{"formula": "an O vacancy near the interface of amorphous Al2O3 on ZnO(11-20)", "case": "2.1 Å into the amorphous Al2O3 from interface 1, at a site bonded to 3 Al", "xc": "HISS", "remark": "one site in one model; one charge is only metastable; not converged with the cell's size; a lower structure may be missing; the same calculation in HSE06 missed its lab check", "transition level above valence band of ZnO (+2/0) [eV]": 4.51}